Computed values

Formula & Symmetry & Case & Method & r$_{min}$(As–Se), charge state q = +2 [Å] & As dopant offset from the lattice site at q = +2 [Å] & r$_{min}$(As–Se), charge state q = +1 [Å] & As dopant offset from the lattice site at q = +1 [Å] & r$_{min}$(As–Se), charge state q = 0 [Å] & As dopant offset from the lattice site at q = 0 [Å] \\
\hline
cubic ordered Mg$_{0.125}$Zn$_{0.875}$Se & F-43m, #216 & Mg-site As, ordered phase of the alloy & HSE06 hybrid DFT & 2.48 & 0.00 & 2.53 & 0.06 & 2.57 & 0.76 \\